DFT results

| Compound | Symmetry | Case | Functional | Result |
|---|---|---|---|---|
| Sc2Ni2Zn | P4/mbm | (211) surface, no spin | DFT (r2SCAN) | surface energy σ 1.43 J/m^2 |
| Mg<sub>2</sub>Ge<sub>3</sub>O<sub>8</sub> | P6<sub>3</sub>mc, #186 | (10-10) slab | DFT (r2SCAN) | surface energy σ 1.31 J/m^2 |
| MnCr<sub>2</sub>O<sub>8</sub> | P-1, #2 | - | r²SCAN+U | K<sub>0</sub> 23 GPa |
| CuMg<sub>3</sub>O<sub>4</sub> | I4/mmm, #139 | - | DFT (r2SCAN) | volume per atom 9.3 Å^3/atom |